Simulation summary

With r²SCAN+rVV10, we obtain for Sc-doped polar orthorhombic HfO2 (Pca2₁) with Sc on 6.25% of cation sites and charge-compensating vacancies on 1.56% of O sites (biaxially strained (+2%) (111) film, single Hf30Sc2O63 SQS, coherent polarization reversal through the tetragonal structure) a volume per cation site at the transition state of 33.60 Å3 and a calculated band gap (at the transition state) of 4.37 eV. Calculations on cubic rocksalt (B1) GaN with lithium and titanium substituting 12.5% and 25% of the cations, respectively (0 GPa, Ga30Ti12Li6N48 quasirandom supercell, single configuration) with r²SCAN+rVV10 yield a volume per cation of 18.87 Å3. Calculations on zb-AlN:Li,Ti with Li on 2.08% and Ti on 4.17% of cation sites (0 GPa, Al45Ti2LiN48 quasirandom supercell, single configuration) with r²SCAN+rVV10 yield a volume per cation of 20.99 Å3. With r²SCAN+rVV10, we obtain for polar orthorhombic (Pca21) ZrO2 with In on 6.25% of the cation sites and compensating vacancies on 1.56% of the O sites ((111) film at 0% biaxial strain, one quasi-random Zr30In2O63 cell, lowest unconstrained path found for polarization reversal in 32 formula units) a volume per cation site at the transition state of 34.00 Å3 and a calculated band gap (at the transition state) of 3.94 eV.